DFT results

MACE-MPA-0 (machine-learned potential) run on Cs2UO4 (space group I4/mmm) finished: volume per atom = 21.7 Å^3/atom
HSE06 run on Sr2Pt3AgAl4 (space group P-4m2, No. 115) finished: electronic DOS in a window of about ±0.4 eV centered on the Fermi energy = 0.441 states/eV per atom